{"compound": "amorphous HfO2 film surface with an areal OH density of 6.7/nm²", "system": "inhibitor layer of ethanethiol (bound by EtSH + OH* → C2H5S* + H2O), 1.19 nm² supercell", "method": "optB88-vdW//r2SCAN+rVV10", "remark": "r2SCAN+rVV10 missed its lab check on layers' densities and losses; one patch of a glass that a learned potential made", "ΔE per molecule added, θ = 0 → 0.8 nm⁻² [eV]": 0.02, "ΔE per molecule added, θ = 0.8 → 1.7 nm⁻² [eV]": -0.01, "ΔE per molecule added, θ = 1.7 → 2.5 nm⁻² [eV]": -0.21, "ΔE per molecule added, θ = 2.5 → 3.3 nm⁻² [eV]": 0.13, "ΔE per molecule added, θ = 3.3 → 4.2 nm⁻² [eV]": 0.52}
{"compound": "bare Co(0001)", "system": "ordered monolayer of the phosphonic acid C6H7O3P (R-PO(OH)2 → RPO3* + H2, R = phenyl)", "method": "optB88-vdW on rev-vdW-DF2 geometries", "remark": "not checked against measurements; a small difference, which magnifies errors", "differential reaction energy per molecule from 3.17 to 3.81 molecules/nm² (negative = favorable) [eV]": -2.4, "differential reaction energy per molecule from 3.81 to 4.76 molecules/nm² (negative = favorable) [eV]": -3.4}
{"compound": "amorphous SiO2 film surface with an areal OH density of 4.1/nm²", "system": "inhibitor layer of hexafluoroacetylacetone (enol) (bound by Hhfac + OH* → C5HO2F6* + H2O), 1.45 nm² supercell", "method": "ωB97M-V//r2SCAN+rVV10", "remark": "r2SCAN+rVV10 missed its lab check on layers' densities and losses; one patch of a glass that a learned potential made; the slab has a lower form; this layer may not form", "ΔE per molecule added, θ = 0 → 0.7 nm⁻² [eV]": -0.12, "ΔE per molecule added, θ = 0.7 → 1.4 nm⁻² [eV]": 0.17, "ΔE per molecule added, θ = 1.4 → 2.1 nm⁻² [eV]": 0.04}
{"compound": "clean (0001) surface of ruthenium", "system": "inhibitor layer of trimethylamine (bound by NMe3 → C3H8N* + ½ H2), 1.57 nm² supercell", "method": "optB88-vdW//r2SCAN+rVV10", "remark": "r2SCAN+rVV10 missed its lab check on layers' densities and losses; its electronic state is in doubt", "ΔE per molecule added, θ = 3.2 → 3.8 nm⁻² [eV]": 0.47}
{"compound": "bare monoclinic WO3(001)", "system": "ordered monolayer of the carboxylic acid C12H24O2 (R-COOH → RCOO* + H*, R = undecyl, H* on a surface anion)", "method": "rev-vdW-DF2", "remark": "not checked against measurements; a small difference, which magnifies errors; at one density or more, protons moved, so the layer isn't quite the equation's product", "differential reaction energy per molecule from 1.84 to 3.69 molecules/nm² (negative = favorable) [eV]": -2.3}
{"compound": "clean (110) surface of tungsten", "system": "inhibitor layer of phenol (bound by phenol → C6H5O* + ½ H2), 1.48 nm² supercell", "method": "rev-vdW-DF2//r2SCAN+rVV10", "remark": "r2SCAN+rVV10 missed its lab check on layers' densities and losses; its electronic state is in doubt", "ΔE per molecule added, θ = 2.7 → 3.4 nm⁻² [eV]": -1.02}
{"compound": "bare α-Al2O3(0001)", "system": "ordered monolayer of the alcohol C12H26O (R-OH → RO* + H*, R = dodecyl, H* on a surface anion)", "method": "optB88-vdW on rev-vdW-DF2 geometries", "remark": "not checked against measurements; a small difference, which magnifies errors", "differential reaction energy per molecule from 2.56 to 3.41 molecules/nm² (negative = favorable) [eV]": -3.3, "differential reaction energy per molecule from 3.41 to 5.11 molecules/nm² (negative = favorable) [eV]": -2.9}
{"compound": "pristine (110) facet of Mo", "system": "ordered monolayer of the carboxylic acid C3H6O2 (R-COOH → RCOO* + ½ H2, R = ethyl)", "method": "optB88-vdW on rev-vdW-DF2 geometries", "remark": "not checked against measurements; a small difference, which magnifies errors; at one density or more, a carboxylate has bent over, and binds through its carbon too", "differential reaction energy per molecule from 3.58 to 4.09 molecules/nm² (negative = favorable) [eV]": -2.3, "differential reaction energy per molecule from 4.09 to 4.77 molecules/nm² (negative = favorable) [eV]": -2.5}
{"compound": "pristine (100) facet of Cu", "system": "ordered monolayer of the phosphonic acid C10H6F17O3P (R-PO(OH)2 → RPO3* + H2, R = 1H,1H,2H,2H-perfluorodecyl)", "method": "BEEF-vdW on rev-vdW-DF2 geometries", "remark": "not checked against measurements; a small difference, which magnifies errors", "differential reaction energy per molecule from 2.25 to 2.63 molecules/nm² (negative = favorable) [eV]": -1.8, "differential reaction energy per molecule from 2.63 to 3.16 molecules/nm² (negative = favorable) [eV]": -1.6}
{"compound": "adsorbate-free Cu2O(111)", "system": "ordered monolayer of the phosphonic acid C2H7O3P (R-PO(OH)2 → RPO3H* + H*, R = ethyl, H* on a surface anion)", "method": "r2SCAN+rVV10 on rev-vdW-DF2 geometries", "remark": "not checked against measurements; a non-stoichiometric surface may be more stable; a small difference, which magnifies errors; at one density or more, not every molecule is bonded to the surface; at one density or more, protons moved, so the layer isn't quite the equation's product; at one density or more, includes a rearrangement of the surface", "differential reaction energy per molecule from 3.23 to 4.84 molecules/nm² (negative = favorable) [eV]": -1.9}
{"compound": "clean (111) surface of platinum", "system": "inhibitor layer of aniline (bound by aniline → aniline*), 1.67 nm² supercell", "method": "optB88-vdW//r2SCAN+rVV10", "remark": "r2SCAN+rVV10 missed its lab check on layers' densities and losses", "ΔE per molecule added, θ = 0 → 0.6 nm⁻² [eV]": -2.19, "ΔE per molecule added, θ = 0.6 → 1.2 nm⁻² [eV]": -1.71, "ΔE per molecule added, θ = 1.2 → 1.8 nm⁻² [eV]": -1.23, "ΔE per molecule added, θ = 1.8 → 2.4 nm⁻² [eV]": -0.59}
{"compound": "w-CoO(0001) with a bridging OH density of 5.7 × 10¹⁴ cm⁻² (Co native oxide model)", "system": "inhibitor layer of acetic acid (bound by AcOH + OH* → C2H3O2* + H2O), 1.40 nm² supercell", "method": "rev-vdW-DF2//r2SCAN+rVV10", "remark": "r2SCAN+rVV10 missed its lab check on layers' densities and losses; this method nearly closes the oxide's gap", "ΔE per molecule added, θ = 4.3 → 5 nm⁻² [eV]": -0.99, "ΔE per molecule added, θ = 5 → 5.7 nm⁻² [eV]": -0.87}
{"compound": "TiN(100) (clean surface)", "system": "inhibitor layer of acetic acid (bound by AcOH → C2H3O2* + ½ H2), 1.78 nm² supercell", "method": "rev-vdW-DF2//r2SCAN+rVV10", "remark": "r2SCAN+rVV10 missed its lab check on layers' densities and losses", "ΔE per molecule added, θ = 0 → 0.6 nm⁻² [eV]": -2.22, "ΔE per molecule added, θ = 0.6 → 1.1 nm⁻² [eV]": -2.26, "ΔE per molecule added, θ = 1.1 → 1.7 nm⁻² [eV]": -2.25, "ΔE per molecule added, θ = 1.7 → 2.2 nm⁻² [eV]": -2.27, "ΔE per molecule added, θ = 2.2 → 3.4 nm⁻² [eV]": -2.27, "ΔE per molecule added, θ = 3.4 → 3.9 nm⁻² [eV]": -2.26}
{"compound": "amorphous TiO2 film surface with an areal OH density of 4.1/nm²", "system": "inhibitor layer of butanethiol (bound by BuSH + OH* → C4H9S* + H2O), 1.46 nm² supercell", "method": "optB88-vdW//r2SCAN+rVV10", "remark": "r2SCAN+rVV10 missed its lab check on layers' densities and losses; one patch of a glass that a learned potential made; the full layer is unfavourable at 200 °C and 100 Pa", "ΔE per molecule added, θ = 2 → 2.7 nm⁻² [eV]": 0.03, "ΔE per molecule added, θ = 2.7 → 3.4 nm⁻² [eV]": 0.34}
{"compound": "β-Si3N4(0001) with 6.0 OH and 6.0 NH per nm²", "system": "ordered monolayer of the silanetriol C6H8O3Si (O-H* + R-Si(OH)3 → O-Si(OH)2R* + H2O, R = phenyl)", "method": "optB88-vdW on rev-vdW-DF2 geometries", "remark": "not checked against measurements; the silanes aren't cross-linked; a small difference, which magnifies errors", "differential reaction energy per molecule from 2.00 to 4.00 molecules/nm² (negative = favorable) [eV]": -0.8}
{"compound": "amorphous Ta2O5 with 4.7 OH per nm²", "system": "inhibitor layer of aniline (bound by aniline + OH* → C6H6N* + H2O), 1.27 nm² cell", "method": "ωB97M-V//r2SCAN+rVV10", "remark": "r2SCAN+rVV10 missed its lab check on layers' densities and losses; one patch of a glass that a learned potential made; the slab has a lower form", "ΔE per molecule added, θ = 0 → 0.8 nm⁻² [eV]": -0.01, "ΔE per molecule added, θ = 0.8 → 1.6 nm⁻² [eV]": 0.01, "ΔE per molecule added, θ = 1.6 → 2.4 nm⁻² [eV]": 0.06, "ΔE per molecule added, θ = 2.4 → 3.1 nm⁻² [eV]": -0.03}